DFT results

Ag6Zn6Bi in #71 by DFT (r2SCAN) => worst-axis resistivity scaling figure of merit ρ_0 × λ 23.5 ×10⁻¹⁶ Ω m²
TbAu3Al7 in #167 by DFT (r2SCAN) => worst-axis resistivity scaling figure of merit ρ_0 × λ 66.0 ×10⁻¹⁶ Ω m²
ScNi3Zn2 in #191 by DFT (r2SCAN) => worst-axis resistivity scaling figure of merit ρ_0 × λ 17.2 ×10⁻¹⁶ Ω m²
SrPd2SbAs in #139 by DFT (r2SCAN) => worst-axis resistivity scaling figure of merit ρ_0 × λ 69.3 ×10⁻¹⁶ Ω m²
Ca3LaTl4 in #166 by DFT (r2SCAN) => worst-axis resistivity scaling figure of merit ρ_0 × λ 15.0 ×10⁻¹⁶ Ω m²
MnPt2 in #141 by DFT (r2SCAN) => worst-axis resistivity scaling figure of merit ρ_0 × λ 55.3 ×10⁻¹⁶ Ω m²
Zr2TaC2 in #15 by DFT (r2SCAN) => worst-axis resistivity scaling figure of merit ρ_0 × λ 25.9 ×10⁻¹⁶ Ω m²
MgInGe in #189 by DFT (r2SCAN) => worst-axis resistivity scaling figure of merit ρ_0 × λ 23.1 ×10⁻¹⁶ Ω m²
Zr3Co2 in #71 by DFT (r2SCAN) => worst-axis resistivity scaling figure of merit ρ_0 × λ 14.5 ×10⁻¹⁶ Ω m²
Fe2Ni8Ge in C2/m by DFT (r2SCAN) => worst-axis resistivity scaling figure of merit ρ_0 × λ 12.6 ×10⁻¹⁶ Ω m², degree of transport spin polarisation 75 %
Fe5ZnAl6 in #65 by DFT (r2SCAN) => worst-axis resistivity scaling figure of merit ρ_0 × λ 28.8 ×10⁻¹⁶ Ω m², degree of transport spin polarisation -45 %
NiSiTe in #29 by DFT (r2SCAN) => worst-axis resistivity scaling figure of merit ρ_0 × λ 97.3 ×10⁻¹⁶ Ω m²